First-principles data

compound & symmetry & functional & shear modulus [GPa] & Young's modulus [GPa] & observed \\
\hline
GeO2 & I41/amd, No. 141 & DFT (r2SCAN) & 100 & 257 & GeO2 (amorphous): Young's modulus = 43 GPa; GeO2 (amorphous, vitreous): shear modulus = 18.1 GPa (298 K) \\
Zn2AsP & P212121, No. 19 & r2SCAN+rVV10 & 50 & 125 & - \\
L21 Fe2TiSn & - & DFT (r2SCAN) & 74 & 187 & - \\
Tl2PtI6 & P21/c, No. 14 & r2SCAN+rVV10 & 7 & 18 & - \\
Fe3GaSn2 & P6/mmm, No. 191 & DFT (r2SCAN) & 63 & 157 & - \\
YSc5N6 & C2/m, No. 12 & DFT (r2SCAN) & 156 & 373 & - \\
CaDy3Ni6P6O2 & Pmma & DFT (r2SCAN) & 44 & 114 & - \\
Sc2Ti2WIn & P4/mmm, No. 123 & DFT (PBEsol) & 47 & 122 & - \\
Tl2SiTe4 & P21/c, No. 14 & r2SCAN+rVV10 & 9 & 23 & - \\
SrFe4O7 & P-31c, No. 163 & DFT (r2SCAN) & 52 & 137 & - \\
Cu3MoO6 & P1, No. 1 & r2SCAN+U & 43 & 111 & - \\
Ga2Ge2SeS & R3m, No. 160 & r2SCAN+D4 & 24 & 60 & - \\